Computed values

[r2SCAN] AgPt2Mg (I4/mmm): reflectivity (450 nm) = 52 %, reflectivity (550 nm) = 56 %, reflectivity (633 nm) = 63 %, reflectivity (650 nm) = 64 %
[r2SCAN] Sr2Zn3AlGe4 (P-4m2): reflectivity (450 nm) = 54 %, reflectivity (550 nm) = 51 %, reflectivity (633 nm) = 48 %, reflectivity (650 nm) = 48 %
[r2SCAN] Rh3La2 (Cmce): reflectivity (450 nm) = 55 %, reflectivity (550 nm) = 56 %, reflectivity (633 nm) = 57 %, reflectivity (650 nm) = 57 %
[r2SCAN] CoFe6Ge (P4/mmm): reflectivity (450 nm) = 53 %, reflectivity (550 nm) = 55 %, reflectivity (633 nm) = 56 %, reflectivity (650 nm) = 56 %
[r2SCAN] Al16Pt9Sr2 (Immm): reflectivity (450 nm) = 41 %, reflectivity (550 nm) = 52 %, reflectivity (633 nm) = 61 %, reflectivity (650 nm) = 63 %
[r2SCAN] BeTa2 (I4/mcm): reflectivity (450 nm) = 50 %, reflectivity (550 nm) = 51 %, reflectivity (633 nm) = 58 %, reflectivity (650 nm) = 59 %
[r2SCAN] YMgAlGe2 (P3m1): reflectivity (450 nm) = 51 %, reflectivity (550 nm) = 44 %, reflectivity (633 nm) = 46 %, reflectivity (650 nm) = 46 %
[r2SCAN] AlAuCa (Pnma): reflectivity (450 nm) = 56 %, reflectivity (550 nm) = 51 %, reflectivity (633 nm) = 52 %, reflectivity (650 nm) = 55 %
[r2SCAN] Mg2Ga (P-62m): reflectivity (450 nm) = 79 %, reflectivity (550 nm) = 76 %, reflectivity (633 nm) = 74 %, reflectivity (650 nm) = 73 %
[r2SCAN] MoNb6Ti2 (P-1): reflectivity (450 nm) = 54 %, reflectivity (550 nm) = 55 %, reflectivity (633 nm) = 58 %, reflectivity (650 nm) = 60 %
[r2SCAN] HfScN2 (P4/mmm): reflectivity (450 nm) = 3 %, reflectivity (550 nm) = 80 %, reflectivity (633 nm) = 90 %, reflectivity (650 nm) = 90 %
[r2SCAN] Heusler SnCo2Sc: reflectivity (450 nm) = 44 %, reflectivity (550 nm) = 45 %, reflectivity (633 nm) = 45 %, reflectivity (650 nm) = 44 %
[r2SCAN] InSr2Ge (P21/m): reflectivity (450 nm) = 46 %, reflectivity (550 nm) = 45 %, reflectivity (633 nm) = 44 %, reflectivity (650 nm) = 43 %
[r2SCAN] AuAgCaBa (Amm2): reflectivity (450 nm) = 50 %, reflectivity (550 nm) = 48 %, reflectivity (633 nm) = 56 %, reflectivity (650 nm) = 57 %
[r2SCAN] RuMnY2Si2 (P-4m2): reflectivity (450 nm) = 42 %, reflectivity (550 nm) = 46 %, reflectivity (633 nm) = 52 %, reflectivity (650 nm) = 54 %
[r²SCAN+U] orthorhombic Ruddlesden–Popper Ni3La4O10 (Cmce): reflectivity (450 nm) = 12 %, reflectivity (550 nm) = 11 %, reflectivity (633 nm) = 10 %, reflectivity (650 nm) = 11 %